HSE06 predicts that neutral antisite Pt on the Rh sublattice in orthorhombic CdPtRh2O6 [Cmmm] (30-atom cell) has an electronic DOS in a window of about ±0.4 eV centered on the Fermi energy of 0.325 states/eV per atom.